Simulation summary

1. missing As atom near the Al2O3/In0.5Ga0.5As(001) interface, As-terminated on the In0.5Ga0.5As side, 6.8 Å into the In0.5Ga0.5As from interface 1, the upper As-terminated (001) face of In0.5Ga0.5As against Al2O3, site bonded to 2 Ga + 2 In: TASK (remark: one site in one model; a metastable level in HSE06; the same calculation in HSE06 missed its lab check) energy of the +1/0 transition level relative to the valence-band edge of In0.5Ga0.5As 0.65 eV, energy of the 0/-1 transition level relative to the valence-band edge of In0.5Ga0.5As 0.68 eV
2. near-interface H_i at the InP(001)/pseudomorphic In0.5Ga0.5As interface, d = 3.1 Å from interface 1 into In0.5Ga0.5As, 1 As bond(s) for q = +1, 1 Ga bond(s) for q = -1: TASK (remark: one site in one model; its depth differs with its charge; the same calculation in HSE06 missed its lab check) energy of the +1/-1 transition level relative to the valence-band edge of In0.5Ga0.5As 0.70 eV